Computed values

DFT (r2SCAN) run on tetragonal strontium niobium oxide (SrNb₂O₆) [P4/mmm], +1.5% biaxial strain parallel to (001) (remark: doubtful) finished: hole eff. mass (directional harmonic avg.) = 1.488 m0
DFT-PBEsol run on monoclinic ordered Cs₀.₅Rb₀.₅BiF₄ [P2/m] (remark: doubtful) finished: hole eff. mass (directional harmonic avg.) = 2.025 m0
DFT-PBEsol run on GaSc5N6 [P-6m2], +3% uniaxial strain along [0001] finished: hole eff. mass (directional harmonic avg.) = 0.279 m0, elastic strain energy = 9.076 meV per atom, uniaxial stress (+ tensile, − compressive) = 7.302 GPa
DFT (r2SCAN) run on trigonal magnesium cadmium zinc oxide (MgCdZnO₃) [P3m1], +1% biaxial strain parallel to (112̄0) finished: hole eff. mass (directional harmonic avg.) = 1.109 m0, elastic strain energy = 1.882 meV per atom, mean in-plane normal stress in the tension-positive convention = 2.911 GPa